Cu$_2$CdSiSe$_3$S (space group Cm, no. 8) was studied in r2SCAN meta-GGA, where its highest lattice vibrational frequency equals 481 1/cm, its maximum ω$_{LO}$(Γ) equals 481 1/cm, its mean phonon frequency equals 179 1/cm, its Debye temperature from the mean phonon frequency equals 343 K, its largest gap in the vibrational density of states (VDOS) equals 95 1/cm and its ZPE equals 33.2 meV atom⁻¹.
NaFeAs (space group P4/nmm) was studied in r2SCAN meta-GGA, where its highest lattice vibrational frequency equals 262 1/cm, its mean phonon frequency equals 167 1/cm, its Debye temperature from the mean phonon frequency equals 321 K, its largest gap in the vibrational density of states (VDOS) equals 0 1/cm, its ZPE equals 31.1 meV atom⁻¹ and its gravimetric heat capacity at constant volume (298 K) equals 0.459 J g⁻¹ K⁻¹.
Within r2SCAN meta-GGA, InIrSe3 (space group C2/m) is found to have a highest lattice vibrational frequency of 253 1/cm, a maximum ω$_{LO}$(Γ) of 253 1/cm, a mean phonon frequency of 155 1/cm, a Debye temperature from the mean phonon frequency of 298 K, a largest gap in the vibrational density of states (VDOS) of 0 1/cm and a ZPE of 28.8 meV atom⁻¹.
C$_8$H$_5$KO$_4$ (space group Pca2$_1$, no. 29) was studied in r2SCAN+rVV10, where its highest lattice vibrational frequency equals 3198 1/cm, its mean phonon frequency equals 969 1/cm, its Debye temperature from the mean phonon frequency equals 1859 K, its largest gap in the vibrational density of states (VDOS) equals 753 1/cm, its ZPE equals 180.2 meV atom⁻¹ and its gravimetric heat capacity at constant volume (298 K) equals 0.938 J g⁻¹ K⁻¹.